Compound; Case; Functional; Remark; ⁸⁷Sr quadrupolar coupling constant CQ [MHz]; N↑ − N↓ in the atom's Voronoi cell [electrons]
antiferrodistortive strontium titanate; Ag substitutional on Ti (AgTi), charge 0, spin 1/2, about C1 symmetry, nucleus: Sr with 12 O at 2.57 to 2.95 Å, 3.39 Å from the atom with the most spin, mean of 2 alike; DD-PBE0 on HSE06 geometries; "this charge is never the stable one; some of the distortion may be the host's own"; 10.8; -0.001